Computed values

Calculations on ordered Sc0.6In0.4N (Immm, No. 71) with HSEsol yield a calculated energy gap of 2.21 eV.
Calculations on CaAu5 (F-43m, No. 216) with DFT-r2SCAN yield an E_form of -0.44 eV/atom.
Calculations on Sn4Te5 (I4/m, No. 87) with PBEsol+D3(BJ) yield an atomic volume of 29.8 Å³/atom.
Calculations on Pb2SiC3 (P3m1, No. 156) with HSE03 yield a highest Γ-point phonon frequency of the simulation cell of 921.1 cm^-1.